DFT results

amorphous indium gallium zinc oxide with an atomic ratio of In:Ga:Zn = 1:4:1, metal atom (of those within 4 Å) whose 1s level changes most at an O vacancy (charge +2) by r²SCAN ΔSCF (remark: not checked against measurements; a learned potential made the glass; some sites include a lasting rearrangement of the glass) → 1σ spread of the In 3d core-level binding-energy shift over 5 sites where that atom is In 0.29 eV
2H-WS2 (P63/mmc) with Si on 2.08% of the S sites (7.7×10²⁰ cm⁻³), bulk layered crystal, periodic array of neutral dopants, at the undoped r2SCAN+rVV10 lattice, no spin-orbit coupling by HSE06 on r²SCAN+rVV10 geometries (remark: not checked against measurements) → energy of the conduction valley at 0.25 of the way from K to H relative to the band edge in the undoped host 0.122 eV, shift on doping of the conduction valley located 0.25 of the way from K to H relative to the conduction band minimum 0.024 eV